mBEEF gives La2Pd2Pb [P4/mbm, No. 127] a density of states within about 0.4 eV of the Fermi level of 0.555 states/eV per atom.
LDA+SOC predicts that Au incorporated on the Pt sublattice (Au_Pt) (site 2 of 5) in Ru7Rh2Pt5 [P3m1, No. 156] (20% Au) has a density of states within about 0.4 eV of the Fermi level of 1.151 states/eV per atom.
MVS gives Ti3Bi [C2, No. 5] a density of states within about 0.4 eV of the Fermi level of 0.907 states/eV per atom.
SG4 gives Ta2WTe6 [C2/m, No. 12] a density of states within about 0.4 eV of the Fermi level of 0.348 states/eV per atom.
AM05 predicts that TaMnCoGa [F-43m, No. 216] has a density of states within about 0.4 eV of the Fermi level of 0.546 states/eV per atom.
HSE06 gives Nb substituting for Ta in Ta2Mn3Ge [R-3m] (1 in 8) a density of states within about 0.4 eV of the Fermi level of 0.646 states/eV per atom, a spin polarisation near the Fermi level of 19.14 %, a net spin moment of the cell of 45.31 μB and a largest spin moment on one atom of 4.003 μB.
optB88-vdW predicts that I incorporated on the Te sublattice (I_Te) in Cr5Te4Se4 [C2/m, No. 12] (1 in 8) has a density of states within about 0.4 eV of the Fermi level of 0.347 states/eV per atom, a spin polarisation near the Fermi level of 79.80 %, a net spin moment of the cell of 29.1 μB and a largest spin moment on one atom of 3.223 μB.
r²SCAN+SOC gives Nb incorporated on the Zr sublattice (Nb_Zr) in Zr2WGe2 [P4/mbm, No. 127] (1 in 12) a density of states within about 0.4 eV of the Fermi level of 0.336 states/eV per atom.
vdW-DF-C09 gives RuNiSi [Pnma, No. 62] a density of states within about 0.4 eV of the Fermi level of 0.808 states/eV per atom.
MS-PBEl predicts that W2IrRh [I4/mmm] has a density of states within about 0.4 eV of the Fermi level of 0.468 states/eV per atom.
HSE06 gives Ru incorporated on the Ir sublattice (Ru_Ir) in TiIrAl5 [P4/mmm, No. 123] (1 in 4) a density of states within about 0.4 eV of the Fermi level of 0.291 states/eV per atom.
HISS gives Si incorporated on the Ge sublattice (Si_Ge) (site 3 of 5) in Ti4ZnGe7 [I-4m2, No. 119] (14.3% Si) a density of states within about 0.4 eV of the Fermi level of 0.294 states/eV per atom.
r2SCAN gives Pt incorporated on the Cu sublattice (Pt_Cu) (site 2 of 6) in Cu15In4 [P4/mmm, No. 123] (3.33% Pt) a density of states within about 0.4 eV of the Fermi level of 0.308 states/eV per atom.
PBEsol predicts that a neutral Ti vacancy (site 1 of 2) in Ti3Ta3Si4 [C2] (30-atom cell) (remark: doubtful: it relaxed to a cell whose proportions differ from the given one's by over 8%) has a density of states within about 0.4 eV of the Fermi level of 0.479 states/eV per atom.
r2SCAN predicts that As incorporated on the Ge sublattice (As_Ge) (5-fold site) in Ba2MgAu4Ge3 [C222, No. 21] (1 in 9) has a density of states within about 0.4 eV of the Fermi level of 0.386 states/eV per atom.
r2SCAN gives Bi3SeS3 [P2_1/m, No. 11] (remark: doubtful) a density of states within about 0.4 eV of the Fermi level of 0.245 states/eV per atom.
HSE06 predicts that a neutral Pd vacancy (8-fold site) in Hf3TiPd2 [P4mm] (24-atom cell) has a density of states within about 0.4 eV of the Fermi level of 0.600 states/eV per atom.
PBEsol gives a neutral N monovacancy (V_N) (next to 1 Hf and 5 Zr) in Hf2Zr3N5 [I4/mmm, No. 139] (50-atom cell) a density of states within about 0.4 eV of the Fermi level of 0.310 states/eV per atom.
r²SCAN+SOC gives WMo5N3 [P3m1, No. 156] a density of states within about 0.4 eV of the Fermi level of 0.551 states/eV per atom.
LAK predicts that Hf incorporated on the La sublattice (Hf_La) in La3Pt3Bi4 [I-43d, No. 220] (16.7% Hf) has a density of states within about 0.4 eV of the Fermi level of 0.679 states/eV per atom.
HISS gives Pb incorporated on the Ag sublattice (Pb_Ag) in Y2PdAg [Fm-3m, No. 225] (25% Pb) a density of states within about 0.4 eV of the Fermi level of 0.524 states/eV per atom.
PBEsol predicts that a neutral Hf antisite on the Nb site (Hf_Nb) in HfNbN2 [Pbcm, No. 57] (32-atom cell) has a density of states within about 0.4 eV of the Fermi level of 0.315 states/eV per atom.
r2SCAN gives Sn incorporated on the As sublattice (Sn_As) (12-fold site) in Ca2Mg5As3N2 [I4/mmm, No. 139] (1 in 12) a density of states within about 0.4 eV of the Fermi level of 0.294 states/eV per atom.
r2SCAN gives a neutral Zn antisite on the Ni site (Zn_Ni) in ScNi2Zn [P4/mmm, No. 123] (32-atom cell) a density of states within about 0.4 eV of the Fermi level of 0.439 states/eV per atom.
AM05 gives TiTlSn [P2_1/m, No. 11] a density of states within about 0.4 eV of the Fermi level of 0.598 states/eV per atom.
HSE06 gives a neutral O interstitial in La4Pt [I4/m] (25-atom cell) a density of states within about 0.4 eV of the Fermi level of 0.958 states/eV per atom.
r²SCAN+SOC predicts that Zr2Al2Si2C5 [R-3m] has a density of states within about 0.4 eV of the Fermi level of 0.127 states/eV per atom.
rev-vdW-DF2 predicts that ZrIrIn5 [P4/mmm, No. 123] has a density of states within about 0.4 eV of the Fermi level of 0.452 states/eV per atom.
r2SCAN predicts that Pb incorporated on the Nb sublattice (Pb_Nb) (site 1 of 3) in TaNb6C2N5 [P-6m2, No. 187] (5.56% Pb) has a density of states within about 0.4 eV of the Fermi level of 0.365 states/eV per atom.
r2SCAN gives SrCa3Mg4 [P4/mmm, No. 123] a density of states within about 0.4 eV of the Fermi level of 0.802 states/eV per atom.
r2SCAN predicts that Sc4Ir3RhPt4Zn4 [P-43m] has a density of states within about 0.4 eV of the Fermi level of 0.352 states/eV per atom and an energy of mixing from ScRhPtZn and ScIrPtZn in the F-43m structure of -0.360 meV/atom.
r²SCAN+rVV10 gives a neutral native Bi interstitial (Bi_i) in Ge3Bi2S6 [R3m, No. 160] (33-atom cell) a density of states within about 0.4 eV of the Fermi level of 0.152 states/eV per atom.